Si4O5N2 on Si(001), Si dangling bond (backed by three Si, a centre of the Pb family) with added Br near the interface, 0.9 Å into the Si from interface 1 | r2SCAN meta-GGA (remark: one site in one model; the site was built around H, so may be tight; a lower structure may be missing; not checked against measurements) | binding energy of Br relative to a free Br atom (positive if bound), charge state 0 before and after binding: 1.07 eV | binding energy relative to an isolated Br atom with the Fermi level at the Si valence band maximum (positive = bound): 1.07 eV | dissociation energy to release a free Br atom with the Fermi level at midgap of Si (positive if bound): 1.07 eV | Br detachment energy to a free atom (electron chemical potential at the Si conduction band bottom, positive if bound): 1.07 eV
rutile tin dioxide, Zn-on-Sn substitution, charge +1, spin 3/2, about Cs symmetry, nucleus: Zn with 3 O at 1.94 to 1.95 Å, part of the defect, 2.36 Å from the atom with the most spin | HSE06 hybrid DFT (remark: a lower, rearranged state exists) | eQV_zz/h (⁶⁷Zn): 26.9 MHz | EFG asymmetry parameter η: 0.26 | net unpaired spin inside the atomic Voronoi polyhedron: -0.004 electrons | spin-up minus spin-down s occupation in the atom's PAW sphere: -0.004 electrons | p contribution to the site's PAW-sphere spin magnetisation: -0.006 electrons | d-orbital spin population in the atom's PAW sphere: 0.007 electrons
anatase TiO₂ (I41/amd) with a 3.12% H fraction on the O sublattice (1.8×10²¹ cm⁻³), periodic array of neutral dopants, at the undoped r2SCAN lattice, no spin-orbit coupling | TASK on r2SCAN geometries (remark: not checked against measurements; the Fermi level is uncertain) | E_F − E_CBM: 0.405 eV
the reactant complex of the gas-phase reaction Mo(cyclo[CH2CHCHCHCHCHCH])(CO)2 + Si(OH)3(Si(OH)3) → Mo(cyclo[CH2CHCHCHCHCHCH])(Si(OH)3)2(CO)2, singlet; second reactant: a molecular model of an oxygen vacancy, which is an Si-Si bond; surface modeled: silica | ωB97M-V//ωB97X-D3(BJ) (remark: not checked against measurements) | H(298 K) − ΣH(free reactants, 298 K): -109.0 kJ/mol
bare (0001)-oriented slab of hexagonal La₂O₃, O atom (in C5H7O2; bonded to C, and to 2 La of the surface) of reacted acetylacetone (enol) (split into C5H7O2 (on La) and H (on O)), coverage 0.83 per nm² | r2SCAN ΔSCF on r2SCAN+rVV10 geometries (remark: not checked against measurements; other products may be lower; a little less sure, as it converged slowly) | O 1s binding energy shift relative to O bonded to C in gas-phase acetylacetone: -1.07 eV | ΔE_FS, final-state contribution to the O 1s BE shift relative to O bonded to C in gaseous acacH: -1.42 eV
the reaction Hf(NH3)Br2* → HfBr2* + NH3* on Hf/N-terminated HfN(100) | harmonic transition-state theory on optB88-vdW//rev-vdW-DF2 (remark: the same calculation in rev-vdW-DF2 missed its lab check on barriers) | log10(k_f/s⁻¹) at 200 °C: 5.2 | log10(k_f/s⁻¹) at 300 °C: 6.6 | log10(k_f/s⁻¹) at 400 °C: 7.5 | log10 of the backward rate constant in site⁻¹ s⁻¹ at 300 °C and unit coverages: 5.7
sphalerite (zinc sulphide), W-on-Zn substitution, in the growth that favours it most, with chemical potentials relative to the elements of 0 eV for W and -0.61 eV for Zn | r2SCAN with HSE06 band edges (remark: not checked against measurements) | E_form at the VBM (q = +2): 0.16 eV | E_form at the VBM (q = +1): 1.74 eV | E_form at the VBM (q = 0): 4.09 eV | E_form at the VBM (q = -1): 7.73 eV | E_form at the VBM (q = -2): 10.94 eV | E_form at the VBM (q = -3): 14.97 eV
hydrolysis of the Si–H bond of the silicon cluster model SiH(SiH₃)F-H in water, 3 further explicit waters, in pure water, associative path | LC-ωPBE-D3(BJ)/SMD//B3LYP-D4 (remark: this method missed its lab check; the change with temperature is unreliable) | base-10 logarithm of the per-bond Eyring rate (s⁻¹) in neat water at 80 °C: 1.1 | base-10 logarithm of the per-bond Eyring rate (s⁻¹) in neat water at 160 °C: 2.0
amorphous In-Zn-O with In:Zn = 2:1, Zn atom (bonded to 4 O; 2.97 Å from the defect) at an O vacancy holding two H (charge 0; as two H on metals; the missing O was bonded to 1 In and 2 Zn; nearest metals Zn at 2.0 Å, In at 2.1 Å, Zn at 2.3 Å, In at 3.4 Å and In at 3.4 Å) | LAK on r2SCAN geometries (remark: such values missed their lab check; a learned potential made the glass) | electric quadrupole interaction constant C_Q(⁶⁷Zn): 22.2 MHz
non-crystalline In–Ga–Zn oxide with [In]:[Ga]:[Zn] = 3:2:1, In atom (bonded to 5 O at 2.07 to 2.24 Å), defect-free, quenched sample 7 | r2SCAN with semicore states (remark: such values missed their lab check, which had only other elements; a learned potential made the glass) | ¹¹⁵In quadrupole coupling C_Q (eQV_zz/h): 377 MHz
non-crystalline In–Ga–Zn oxide with [In]:[Ga]:[Zn] = 3:1:1, In atom (bonded to 6 O; 3.81 Å from the defect) at an O vacancy with one H 4.0 Å away (charge -1; as H on metal; the missing O was bonded to 2 In and 2 Zn; the metals nearest to the vacant site are Ga at 1.6 Å, In at 1.6 Å, Zn at 2.1 Å, Ga at 3.2 Å and Zn at 3.4 Å) | r2SCAN meta-GGA (remark: not checked against measurements; a learned potential made the glass; it may ionize in a larger cell; metals trap two of the electrons, and in HSE06 such forms are almost never as stable as charge +1; without the cell's charged background, about 0.2 eV higher per unit of positive charge; with the core hole its sign may differ) | initial-state chemical shift of the In 1s binding energy from its mean in the defect-free film: -0.11 eV | defect-induced initial-state shift in the In 1s binding energy of the same atom: -0.03 eV
polar orthorhombic hafnia [Pca2₁, no. 29], Sr-on-Hf substitution complexed with interstitial H, charge 0, spin 1/2, about C1 symmetry, nucleus: O with 1 O at 2.06 Å and 4 Hf at 2.18 to 2.32 Å, 2.06 Å from the atom with the most spin | HSE06 hybrid DFT (remark: this charge is never the stable one; the electron may be partly the host's own) | p contribution to the site's PAW-sphere spin magnetisation: 0.310 electrons
(001)-oriented monoclinic ZrO₂ after surface hydroxylation (7.5 × 10¹⁴ OH/cm² in bridging sites), C atom (in C6H16HfN2; bonded to 3 H and C; C-C 1.52 Å) of the adsorbed product of the step O-H* + O-Hf(NEtMe)3* → (O)2Hf(NEtMe)2* + HNEtMe (earlier: Hf(NEtMe)4 binds at O-H and loses NEtMe as HNEtMe), coverage 0.93 per nm² | r2SCAN+rVV10 (remark: the product may have lower forms) | shortest C–H bond length: 1.09 Å | longest C–H bond: 1.10 Å | height above the topmost non-hydrogen atom of the adsorbate-free surface: 3.0 Å
sandwich of m-phase HfO₂(010) between tungsten (110) slabs (oxygen content raised by 5.6 atoms per nm²), O atom (bonded to 3 Hf at 2.04 to 2.09 Å; 3.0 Å from the defect's centre; 4.4 Å into the monoclinic HfO2(010) from the electrode's outer plane) at Si on Hf's site (2.0 Å into the monoclinic HfO2(010) from the electrode's outer plane) in a stack | PBEsol ΔSCF on r2SCAN geometries (remark: atoms' shifts narrowly missed their lab check; one small model of the interface; includes a wider rearrangement of the stack; the shift's zero is unsure by a few tenths of an eV) | O 1s BE shift (zero at the mean line of defect-free monoclinic HfO₂(010), 3–5.5 Å from the metal): -0.25 eV | O 1s initial-state BE shift relative to the average for atoms between 3 and 5.5 Å from the metal in pristine monoclinic HfO₂(010): -0.34 eV | O 1s core-level shift due to final-state effects, taking as reference the mean line 3 to 5.5 Å from the metal in the defect-free monoclinic HfO₂(010) film: 0.09 eV
aluminum nitride (AlN), Mo-on-Al substitution, net spin 3 μB at charge 0 and 4 μB at charge -1, in a metastable form at charge 0 | HSE06 hybrid DFT (remark: such energies were too low in their lab check) | vertical photoluminescence energy for electron capture at charge 0: 0.59 eV | vertical optical transition energy for electron ionization at q = -1: 2.02 eV | vertical luminescence energy for valence-band hole capture, initial defect charge -1: 3.57 eV | vertical valence-band-to-defect transition energy, initial charge 0: 5.00 eV
zinc-blende silicon carbide, B-on-C substitution complexed with a B-on-Si substitution, 3C polytype, charge -1, C3v symmetry | PBEsol at r2SCAN's lattice | ⟨d(B–C)⟩ over 3 C neighbours of the defect B closest to C: 1.694 Å | ⟨d(B–Si)⟩ over 3 Si neighbours of the defect B closest to Si: 1.939 Å
Ag atom inserted into amorphous HfO₂, charge +2, Fermi level at mid-gap, mean over cells' lowest sites | DD-PBE0 on r2SCAN geometries (remark: not checked against measurements; a learned potential made the glass; charge or spin leaves the guest in some cells; the glass settled further in some cells) | dissolution energy with respect to a free Ag atom: 0.87 eV
ruthenium (Ru) [P6₃/mmc, no. 194], (0001) cleavage with Co replacing Ru atoms at the fracture plane, 15.79 Co per nm² or 1 per primitive cell of the plane, neutral cell, cut between atomic planes 2.13 Å apart | r2SCAN meta-GGA (remark: not checked against measurements) | relaxed work of separation W_sep (both surfaces combined): 4.76 J m⁻²
gas-phase protolysis of the Rh–Cp bond in Rh(CH2CHCHCH2)Cp by HCl, giving Rh(CH₂CHCHCH₂)Cl + CpH | transition-state theory with Eckart tunneling on PBE0-D3(BJ)//ωB97X-D3(BJ) (remark: the same calculation in ωB97M-V missed its lab check on rates; part of the path wasn't followed, so the barrier may be higher) | base-10 logarithm of the limiting high-pressure rate constant k_∞ in cm³ molecule⁻¹ s⁻¹ at 100 °C: -26.2 | base-10 logarithm of the limiting high-pressure rate constant k_∞ in cm³ molecule⁻¹ s⁻¹ at 200 °C: -23.4 | base-10 logarithm of the limiting high-pressure rate constant k_∞ in cm³ molecule⁻¹ s⁻¹ at 300 °C: -21.6 | base-10 logarithm of the limiting high-pressure rate constant k_∞ in cm³ molecule⁻¹ s⁻¹ at 400 °C: -20.3
gaseous AsCl2(OiPr), name: dichloro(isopropoxy)arsine | binary-encounter-Bethe (BEB) theory on G0W0 levels//ωB97X-D3(BJ) (remark: this method missed its lab check) | maximum total electron ionization cross section σ_max: 20.6 Å²
transition state of nitrogen in-diffusion at the (100) surface of copper, the most weakly bound atom of an adsorbed layer of 5.1 N atoms/nm² (3 per cell), with the others left on the surface, between its most stable site up to 2.15 Å deep and that 2.15 to 4.3 Å deep | rev-vdW-DF2 | maximal host-lattice displacement u_max produced jointly by all N atoms in the cell: 0.89 Å | elastic energy stored in the cell's host lattice by all its nitrogen atoms: 1.80 eV
La-substituted polar orthorhombic HfO₂ with La on 6.25% of cation sites, having compensating vacancies on 1.56% and uncompensated vacancies on 1.56% of its O sites, stress-free, one quasi-random Hf30La2O62 cell, uniform polarization reversal through the tetragonal structure | HSE06 on r2SCAN+rVV10 geometries (remark: not checked against measurements; the tetragonal structure is distorted) | polarisation switching barrier: 67.1 meV per formula unit
gallium phosphide (GaP), Zn-on-Ga substitution complexed with a Zn-on-Ga substitution, charge -1, spin 1/2, about C2v symmetry, nucleus: Zn with 4 P at 2.35 to 2.39 Å, part of the defect, 2.39 Å from the atom with the most spin, mean of 2 alike | HSE06 hybrid DFT (remark: probably depends on the cell's size; the isotropic part lacks core polarization) | ⁶⁷Zn Fermi contact parameter a: -15.9 MHz | ⁶⁷Zn dipolar hyperfine coupling T (A∥ = a_iso + 2T): 3.68 MHz
SiH2Cl2 adsorbed on Si-terminated MnP-type RhSi(011) (axes b < a < c) precovered with 4.4 CH2CHCH2 per nm², 1.58 nm² cell | r2SCAN+rVV10//rev-vdW-DF2 (remark: the same calculation in rev-vdW-DF2 missed its lab check on clean surfaces) | adsorption energy ΔE_ads (exothermic negative): -0.38 eV